DFT results

| formula | symmetry | system | theory | remark | result |
|---|---|---|---|---|---|
| Al₂ZnGeN₄ | I-42m | chromium replacing zinc | the study of a defect in HSE06 (with r²SCAN's lattice and size correction) | - | HSE06 donor ionization energy 1.94 eV; acceptor transition level of the defect above the valence band maximum (HSE06) 3.61 eV; deepest defect energy level above the VBM or below the CBM, whichever is closer (DFT-HSE06) 1.94 eV |
| InSbSe₃ | Pnma | hafnium replacing antimony | a hydrogen-like model (on r²SCAN's band mass) | a hydrogen-like estimate | HSE06 donor ionization energy 0.01 eV; deepest defect energy level above the VBM or below the CBM, whichever is closer (DFT-HSE06) 0.01 eV |
| CdMg₂Se₃ | Cc | antimony replacing magnesium | the study of a defect in HSE06 (with r²SCAN+rVV10's lattice and size correction) | - | HSE06 donor ionization energy 0.68 eV; acceptor transition level of the defect above the valence band maximum (HSE06) 2.76 eV; deepest defect energy level above the VBM or below the CBM, whichever is closer (DFT-HSE06) 0.68 eV |
| TaLu₃O₇ | C222₁ | hafnium replacing lutetium | the study of a defect in HSE06 (with r²SCAN's lattice and size correction) | - | HSE06 donor ionization energy 1.21 eV; acceptor transition level of the defect above the valence band maximum (HSE06) 3.91 eV; deepest defect energy level above the VBM or below the CBM, whichever is closer (DFT-HSE06) 1.21 eV |
| ordered MgTe₀.₈Se₀.₂ | P3m1 | aluminum replacing magnesium | a hydrogen-like model (on r²SCAN+rVV10's band mass) | a hydrogen-like estimate | HSE06 donor ionization energy 0.09 eV; deepest defect energy level above the VBM or below the CBM, whichever is closer (DFT-HSE06) 0.09 eV |
| Ga2Ti2O7 | P21/c | Sc on Ti's site | the study of a defect in HSE06 (with r²SCAN's lattice and size correction) | - | HSE06 donor ionization energy 3.52 eV; acceptor transition level of the defect above the valence band maximum (HSE06) 1.62 eV; deepest defect energy level above the VBM or below the CBM, whichever is closer (DFT-HSE06) 1.62 eV |
| WSeS | P-3m1 | interstitial P | the study of a defect in HSE06 (with r²SCAN+rVV10's lattice and size correction) | - | HSE06 donor ionization energy 1.37 eV; acceptor transition level of the defect above the valence band maximum (HSE06) 0.36 eV; deepest defect energy level above the VBM or below the CBM, whichever is closer (DFT-HSE06) 0.36 eV |
| Ca₂NaCl₅ | Cmcm | scandium replacing sodium | the study of a defect in HSE06 (with r²SCAN+rVV10's lattice and size correction) | - | HSE06 donor ionization energy 0.97 eV; acceptor transition level of the defect above the valence band maximum (HSE06) 5.70 eV; deepest defect energy level above the VBM or below the CBM, whichever is closer (DFT-HSE06) 3.24 eV |
| wurtzite gallium mononitride | P6₃mc | copper replacing gallium | the study of a defect in HSE06 (with r²SCAN's lattice and size correction) | - | HSE06 donor ionization energy 2.80 eV; acceptor transition level of the defect above the valence band maximum (HSE06) 1.11 eV; deepest defect energy level above the VBM or below the CBM, whichever is closer (DFT-HSE06) 1.11 eV |
| chalcopyrite magnesium silicon arsenide | I-42d | aluminum replacing magnesium | a hydrogen-like model (on r²SCAN's band mass) | a hydrogen-like estimate | HSE06 donor ionization energy 0.04 eV; deepest defect energy level above the VBM or below the CBM, whichever is closer (DFT-HSE06) 0.04 eV |
| BaTa6O16 | Amm2 | Ti on Ta's site | the study of a defect in HSE06 (with r²SCAN's lattice and size correction) | - | HSE06 donor ionization energy 2.94 eV; acceptor transition level of the defect above the valence band maximum (HSE06) 0.76 eV; deepest defect energy level above the VBM or below the CBM, whichever is closer (DFT-HSE06) 0.76 eV |
| Ga₄CdP₄S | R3m | zirconium replacing cadmium | the study of a defect in HSE06 (with r²SCAN's lattice and size correction) | - | HSE06 donor ionization energy 0.66 eV; deepest defect energy level above the VBM or below the CBM, whichever is closer (DFT-HSE06) 0.92 eV |